Simulation summary

## Cs2AlGaS4 (C2), -1.2% (001) biaxial strain
r²SCAN results
longest Al–neighbour distance in the first coordination sphere: 2.258 angstrom
strain component in the direction normal to (001): 0.458 %

## Ga3AlP4 (Amm2), -0.75% biaxial strain in the (001) plane
PBEsol results
longest Al–neighbour distance in the first coordination sphere: 2.355 angstrom
strain component in the direction normal to (001): 0.704 %

## InGaAlSb3 (Imm2), +2% (100) biaxial strain
PBEsol results
longest Al–neighbour distance in the first coordination sphere: 2.709 angstrom
strain component in the direction normal to (100): -1.168 %

## Al5InWO12 (P1), +0.5% biaxial strain in the (001) plane
PBE results
longest Al–neighbour distance in the first coordination sphere: 2.125 angstrom
strain component in the direction normal to (001): -0.616 %

## Ga3Al3NAs5 (Pm), +1.2% axial strain in the [001] direction
PBEsol results
longest Al–neighbour distance in the first coordination sphere: 2.433 angstrom
strain averaged over the two transverse directions: -0.343 %

## Ga4Al2PAs5 (Cm), +1.5% (100) biaxial strain
PBEsol results
longest Al–neighbour distance in the first coordination sphere: 2.478 angstrom
strain component in the direction normal to (100): -0.716 %

## InGaAl4N6 (Cm), -1.5% axial strain in the [100] direction
PBEsol results
longest Al–neighbour distance in the first coordination sphere: 1.956 angstrom
strain averaged over the two transverse directions: 0.396 %

## Cr2AlAs (P21), -3% (100) biaxial strain
PBEsol results
longest Al–neighbour distance in the first coordination sphere: 2.935 angstrom
strain component in the direction normal to (100): 2.162 %

## AlB3N4 (Imm2), 3 GPa
PBE+D3(BJ) results
longest Al–neighbour distance in the first coordination sphere: 1.691 angstrom
relative change in volume ΔV/V0: -7.411 %

## aluminium tantalate (AlTaO4) (Cmc21)
PBEsol results
longest Al–neighbour distance in the first coordination sphere: 1.917 angstrom

## In2ScAlN4 (Pm), +3% (100) biaxial strain
PBEsol results
longest Al–neighbour distance in the first coordination sphere: 2.041 angstrom
strain component in the direction normal to (100): -1.999 %

## AlScTa2O8 (P2), 8 GPa
PBEsol results
longest Al–neighbour distance in the first coordination sphere: 1.959 angstrom
relative change in volume ΔV/V0: -3.661 %

## PtNi2Al3 (Fmm2), -1.2% axial strain in the [100] direction
r²SCAN results
longest Al–neighbour distance in the first coordination sphere: 2.470 angstrom
strain averaged over the two transverse directions: 0.318 %

## GaAlAsBi (I212121), +1% biaxial strain in the (001) plane
r²SCAN results
longest Al–neighbour distance in the first coordination sphere: 2.737 angstrom
strain component in the direction normal to (001): -0.951 %

## Ti2WAl5 (Pmm2), -2% (001) biaxial strain
PBEsol results
longest Al–neighbour distance in the first coordination sphere: 2.943 angstrom
strain component in the direction normal to (001): 1.961 %

## Sc5InAlN7 (Cm), -2.4% (001) biaxial strain
r²SCAN results
longest Al–neighbour distance in the first coordination sphere: 2.142 angstrom
strain component in the direction normal to (001): 1.237 %